DFT results

When tetragonal Ag2WSe4 [No. 121] is calculated with AMSET (on HSE06's bands), the photodiode electron mobility μ_n is 57.0 cm²/Vs and the hole drift mobility in the photodiode is 64.1 cm²/Vs.

We ran AMSET (on r2SCAN's bands) on thortveitite (scandium pyrosilicate) and found that its photodiode electron mobility μ_n is 10.7 cm²/Vs and its hole drift mobility in the photodiode is 3.8 cm²/Vs.

When SbSeBr [Pnma] is calculated with AMSET (on r2SCAN's bands), the photodiode electron mobility μ_n is 22.9 cm²/Vs and the hole drift mobility in the photodiode is 10.8 cm²/Vs.

We ran AMSET (on HSE06's bands) on GeSeS [P21/c] and found that its photodiode electron mobility μ_n is 57.5 cm²/Vs and its hole drift mobility in the photodiode is 40.2 cm²/Vs.

When monoclinic RbIn3S5 [No. 10] is calculated with AMSET (on r2SCAN's bands), the photodiode electron mobility μ_n is 17.6 cm²/Vs and the hole drift mobility in the photodiode is 1.9 cm²/Vs.

When tetragonal Si2BP [No. 122] is calculated with AMSET (on r2SCAN's bands), the photodiode electron mobility μ_n is 1283.3 cm²/Vs and the hole drift mobility in the photodiode is 1427.8 cm²/Vs.

We ran AMSET (on r2SCAN's bands) on Ag2W2O7 [P-1] (remark: relaxed again to a volume 8% smaller than its try's) and found that its photodiode electron mobility μ_n is 3.5 cm²/Vs and its hole drift mobility in the photodiode is 1.2 cm²/Vs.

When orthorhombic Sr7HfN6 [No. 60] is calculated with AMSET (on r2SCAN's bands), the photodiode electron mobility μ_n is 53.6 cm²/Vs and the hole drift mobility in the photodiode is 0.7 cm²/Vs.

We ran AMSET (on r2SCAN's bands) on chalcopyrite silver aluminum diselenide and found that its photodiode electron mobility μ_n is 312.4 cm²/Vs and its hole drift mobility in the photodiode is 15.3 cm²/Vs.

When yellow-phase rubidium lead triiodide is calculated with AMSET (on r2SCAN's bands), the photodiode electron mobility μ_n is 6.6 cm²/Vs and the hole drift mobility in the photodiode is 2.4 cm²/Vs.

When LaSeI [Pmmn] (wavelength: 193, thickness: 2000, diameter: 50, bias: 3, gap: HSE06, bands: semilocal) is calculated with AMSET (on r2SCAN's bands), the photodiode electron mobility μ_n is 1.2 cm²/Vs and the hole drift mobility in the photodiode is 11.4 cm²/Vs.

We ran AMSET (on r2SCAN's bands) on orthorhombic ordered Bi2Se1.5S1.5 [No. 26] and found that its photodiode electron mobility μ_n is 21.6 cm²/Vs and its hole drift mobility in the photodiode is 12.6 cm²/Vs.

We ran AMSET (on HSE06's bands) on monoclinic Ag2HgGeSeS3 [No. 7] (wavelength: 940, thickness: 600, diameter: 5, bias: 1.2, gap: HSE06, bands: hse06) and found that its photodiode electron mobility μ_n is 195.5 cm²/Vs and its hole drift mobility in the photodiode is 16.2 cm²/Vs.

We ran AMSET (on r2SCAN's bands) on monoclinic Cd2Sn3O8 [No. 12] (wavelength: 332, thickness: 2000, diameter: 80, bias: 5, gap: HSE06, bands: semilocal) and found that its photodiode electron mobility μ_n is 161.8 cm²/Vs and its hole drift mobility in the photodiode is 5.4 cm²/Vs.

We ran AMSET (on r2SCAN's bands) on Li3BiO4 [Pnma] and found that its photodiode electron mobility μ_n is 55.0 cm²/Vs and its hole drift mobility in the photodiode is 8.6 cm²/Vs.

When Cu2S [P43212] (wavelength: 530, thickness: 500, diameter: 5, bias: 0, gap: HSE06, bands: semilocal, hole mobility: 2.7) is calculated with AMSET (on r2SCAN's bands) (remark: with an input set by hand), the photodiode electron mobility μ_n is 604.1 cm²/Vs.

When Hg3HfSe2Cl6 [P21/c] is calculated with AMSET (on r2SCAN's bands), the photodiode electron mobility μ_n is 4.3 cm²/Vs and the hole drift mobility in the photodiode is 1.1 cm²/Vs.

We ran AMSET (on r2SCAN's bands) on Ca7SiN6 [Pbcn] (wavelength: 355, thickness: 2000, diameter: 50, bias: 3, gap: G0W0, bands: semilocal) and found that its photodiode electron mobility μ_n is 69.7 cm²/Vs and its hole drift mobility in the photodiode is 3.3 cm²/Vs.

We ran a device simulation on DFT inputs on monoclinic Ca2Ge3O8 [No. 12] (wavelength: 193, thickness: 2000, diameter: 80, bias: 5, gap: HSE06, bands: semilocal, electron mobility: 50) (remark: with an input set by hand) and found that its photodiode electron mobility μ_n is 50.0 cm²/Vs.

We ran a device simulation on DFT inputs on Y3Si6N11 [P4bm] (wavelength: 193, thickness: 2000, diameter: 50, bias: 3, gap: HSE06, bands: semilocal, electron mobility: 20) (remark: with an input set by hand) and found that its photodiode electron mobility μ_n is 20.0 cm²/Vs.

We ran AMSET (on r2SCAN's bands) on ScTeBr [Pmmn] and found that its photodiode electron mobility μ_n is 7.3 cm²/Vs and its hole drift mobility in the photodiode is 49.4 cm²/Vs.

When orthorhombic CdSbS2Cl [No. 62] is calculated with AMSET (on r2SCAN's bands), the photodiode electron mobility μ_n is 25.3 cm²/Vs and the hole drift mobility in the photodiode is 2.9 cm²/Vs.

When Ca3SbN [P63/mmc] (wavelength: 980, thickness: 1500, diameter: 30, bias: 3, gap: HSE06, bands: semilocal) is calculated with AMSET (on r2SCAN's bands), the photodiode electron mobility μ_n is 44.1 cm²/Vs and the hole drift mobility in the photodiode is 123.7 cm²/Vs.

When BaTe3 [P-421m] is calculated with AMSET (on HSE06's bands), the photodiode electron mobility μ_n is 27.8 cm²/Vs and the hole drift mobility in the photodiode is 10.1 cm²/Vs.